Computed values

Sr3MgPt3 (Cmcm) / r2SCAN / λ<sub>dip</sub> (reflectance): 480 nm / reflectance at the local minimum of the reflection spectrum: 33 %
Ba<sub>2</sub>Pd<sub>4</sub>Ga<sub>3</sub>Ge (P-4m2) / r2SCAN / EFG V<sub>zz</sub> (Ba): 1.71 ×10²¹ V/m² / asymmetry parameter η of the Ba EFG tensor: 0.41 / abs(C<sub>Q</sub>) for Ba: 9.74 MHz / highest ν<sub>NQR</sub>(Ba): 5.00 MHz / EFG V<sub>zz</sub> (Ge): -7.17 ×10²¹ V/m² / asymmetry parameter η of the Ge EFG tensor: 0.00
Ag<sub>3</sub>Zn<sub>7</sub>Ga<sub>2</sub> (P2/m) / r2SCAN / absorption cross section per unit volume of a small sphere in water from 400 to 700 nm: 7.3 μm²/μm³ / absorption cross section per unit volume of a small sphere in water from 700 to 1350 nm: 2.0 μm²/μm³
Na<sub>2</sub>CeBiS<sub>4</sub> (P2/m) / r2SCAN / spacing between the uppermost valence band and the next one of like spin: 1.59 eV / absolute VBM↑–VBM↓ separation: 1.60 eV